Calculated properties

crystal & space group & method & nearest neighbours (B–B) [Å] & nearest neighbours (Cr–B) [Å] & nearest neighbours (Sm–B) [Å] \\
\hline
B4CrSm & Pbam & r²SCAN & 1.71 & 2.30 & 2.67 \\